Computed values

Crystal & Space group & Case & Theory & Remark & Result \\
\hline
rhombohedral Mg$_{4}$Rh$_{2}$PtAu & R$\bar{3}$m, no. 166 & (10$\bar{1}$0) surface, film thickness 3.8 Å & DFT (PBEsol) & - & work function 3.6 eV \\
Rh3CuZn2 & Cmmm & - & WC & doubtful: it includes the strain energy of another functional's geometry & formation enthalpy -0.2 eV atom⁻¹ \\
monoclinic HgZn$_{4}$STe$_{4}$ & Cm, no. 8 & neutral Zn vacancy (next to 4 Te), 30-atom simulation cell, with respect to the elemental phases & DFT (PBEsol) & doubtful & ΔE$_{f}$ 2.1 eV \\
CoNbGe2 & P4/nmm & (100) surface, 9.2 Å film & DFT (PBEsol) & - & density of states within about 0.2 eV of the Fermi energy 0.654 states/eV per atom \\